Simulation summary

1. Cs2Tl3Cl5 [C2/m], (0 1 0) facet, 6.8 Å slab: optB88-vdW electron affinity 2.06 eV
2. BaReF6 [R-3m], (11-20) facet, 7.5 Å slab: HSE06 hybrid DFT electron affinity 3.06 eV
3. β-silver gallate, (0 1 0) facet, 3.5 Å slab: r2SCAN+rVV10+SOC electron affinity 4.63 eV
4. AsNbO4 [P-1], sheet, 2 layers: r2SCAN+D3(BJ) electron affinity 3.44 eV
5. AcBr2I [Cmcm], (1 0 0) facet, 9.6 Å slab: HISS electron affinity 2.64 eV
6. K2S3 [Cmc21], (100) surface, 3.6 Å film: r2SCAN meta-GGA electron affinity 2.65 eV
7. CdAlSbS [R3m], (11-20) facet, 6.4 Å slab: N12 electron affinity 3.89 eV
8. Ag5F4Br [I4/m], (1 0 0) facet, 3.9 Å slab: BEEF-vdW electron affinity 4.63 eV
9. KBaHgSb [F-43m], (1 1 0) facet, 11.6 Å slab: r2SCAN meta-GGA electron affinity 1.99 eV
10. KCaBiI6 [P312], (11-20) surface, 11.8 Å film: HSE06 hybrid DFT electron affinity 4.07 eV
11. InAsS3, sheet: DFT-LDA electron affinity 5.06 eV
12. Cd3ZnS3Se [Cm], (0 1 0) facet, 4.1 Å slab: optB88-vdW electron affinity 3.92 eV
13. Pb2SeTe [P4/nmm], (1 0 0) facet, 8.9 Å slab: HSE12 electron affinity 3.48 eV
14. KTlO [C2/m], (0 1 0) facet, 7.2 Å slab: PBEsol+D3(BJ) electron affinity 1.90 eV
15. BaMgO2 [P4/nmm], (1 0 0) facet, 11.8 Å slab: r2SCAN meta-GGA electron affinity 0.92 eV
16. Ga3Al2As2Sb3 [I-4m2], (100) surface, 8.4 Å film: HLE17 (remark: doubtful: the cells may differ in a second way, such as a distortion that only some of them made, so their differences needn't come from the stated change) electron affinity 4.85 eV
17. Cd3Zn2S3Te2 [Cm], (010) surface, 4.2 Å film: HSE06 hybrid DFT electron affinity 3.15 eV
18. SnPt3S8 [P2/m], sheet, 1-layer-thick film: rVV10 electron affinity 4.93 eV
19. Cd2SnS2Se [P3m1], (11-20) facet, 9.9 Å slab: DFT (PBEsol) electron affinity 4.34 eV
20. BaAuBiSe3 [P21/m], (0 0 1) facet, 9.1 Å slab: WC electron affinity 3.91 eV
21. La2Hf2O5Se2 [I4/mmm], (1 0 1) facet, 12.0 Å slab: r2SCAN+rVV10 electron affinity 2.15 eV
22. Cs2K2CdP2 [R-3m], (11-20) facet, 14.4 Å slab: HSE06 hybrid DFT electron affinity 1.89 eV
23. cubic rubidium hexaiodopalladate(IV), (1 1 1) facet, 19.1 Å slab: HSE06 hybrid DFT electron affinity 5.33 eV
24. HfZr2TiS8, sheet: HSE06 hybrid DFT electron affinity 5.31 eV